Simulation summary

| compound | symmetry | theory | remark | energy of mixing from AuCuIn2Te4 and AuCuAl2Te4 in the I-4 structure [meV/atom] |
|---|---|---|---|---|
| In3AlCu2Au2Te8 | C2 | HSE06 | doubtful: it includes the strain energy of another functional's geometry | 4.071 |